[r²SCAN] La2RuN3 (lanthanum ruthenium nitride) (Immm, No. 71): La 5d partial density of states at the Fermi level per eV per La atom = 0.009, La 4f partial density of states at the Fermi level per eV per La atom = 0.005, Ru 4d partial density of states at the Fermi level per eV per Ru atom = 0.067, N 2p partial density of states at the Fermi level per eV per N atom = 0.025
[r2SCAN+rVV10] Sn2Se3S (Pmn21): ΔE_hull = 6 meV per atom, cohesive energy E_c = 3.48 eV atom⁻¹, density ρ = 5.49 g cm⁻³, formation energy per atom including spin-orbit coupling = -0.452 eV atom⁻¹
[r²SCAN] Ni3RuSi2 (nickel ruthenium silicide) (Pmc21, No. 26): shear modulus of elasticity = 85.1 GPa, Young's modulus E = 228 GPa, Poisson ratio = 0.34, density ρ = 8.07 g cm⁻³, bulk modulus of elasticity = 233 GPa, universal anisotropy factor A_U = 0.49
[r2SCAN+U] ZrV2F8 (zirconium vanadium fluoride) (C2/m, No. 12): energy separation to the next valence band of the same spin = 0.01 eV
[r²SCAN] Pu-Ir compound Pu5Ir3 (I4/mcm, No. 140): Pu 6d partial density of states at the Fermi level per eV per Pu atom = 0.31, Pu 5f partial density of states at the Fermi level per eV per Pu atom = 1.66, Ir 5d partial density of states at the Fermi level per eV per Ir atom = 0.30
[r2SCAN+rVV10] tantalum dioxychloride (Cmcm, No. 63): theoretical VBM–CBM gap = 2.70 eV
[r2SCAN+U] Cd2Fe2O7 (cadmium iron oxide) (Fd-3m, No. 227): minimum Fe–O interatomic distance = 1.87 Å, minimum Cd–O interatomic distance = 2.13 Å
[r²SCAN] Ti-Au-Zn compound TiAu2Zn (P4/mmm, No. 123): net magnetic moment μ = 0.27 μB per atom
[r2SCAN+rVV10] SeTeZn2 (R3m, No. 160): shear modulus of elasticity = 27.0 GPa, Young's modulus E = 70.1 GPa, Poisson ratio = 0.30, density ρ = 5.55 g cm⁻³, bulk modulus of elasticity = 58.5 GPa, universal anisotropy factor A_U = 0.78
[r2SCAN+rVV10] C12H16FeN6O2S2 (P-1, No. 2): m_h at 8° to [001] = 30 m_e
[r²SCAN] AsNb2P (Imm2, No. 44): bulk modulus B = 183 GPa
[r2SCAN shifted to the HSE06 gap] Cu3EuO8Pb2Sr2 (P4/mmm, No. 123): n(E ⊥ c) at 589 nm = 3.38, real part of the refractive index for E ∥ c at 589 nm = 2.70
[r2SCAN+rVV10] Ag3Br2Cl6Ta (C2/m, No. 12): modulus of the bromine nuclear quadrupole coupling e²Qq/h = 147 MHz, maximum bromine nuclear quadrupole resonance (NQR) frequency = 81.7 MHz
[r²SCAN] La-Zn-Sn compound La5ZnSn2 (I4/mcm, No. 140): unscreened plasma frequency = 1.93 eV, v_F,rms = 2.28 ×10⁵ m/s, ρλ = 32.8 ×10⁻¹⁶ Ω m², minimum unscreened plasma frequency = 1.73 eV, maximum plasma frequency = 2.28 eV, ρλ along the most favorable axis = 27.7 ×10⁻¹⁶ Ω m²
[HSE06] CrI2·2H2O (C2/m): theoretical smallest valence-to-conduction band separation at the same k-point = 2.59 eV, theoretical band gap with SOC = 2.42 eV
[r2SCAN+rVV10 shifted to the HSE06 gap] GeS4Sn2 (P21/m, No. 11): static refractive index n(0) = 2.89, optical dielectric constant = 8.37, refractive index at a wavelength of 589 nm = 3.29, birefringence Δn at long wavelengths = 0.114, birefringence Δn at 589 nm = 0.226, energy at which direct absorption first reaches 1 per micrometre = 2.31 eV